Pt3Sn(111) on top of Sr-terminated SrSnO3(010) by r2SCAN+rVV10 with HSE06 band edges => electron barrier 0.958 eV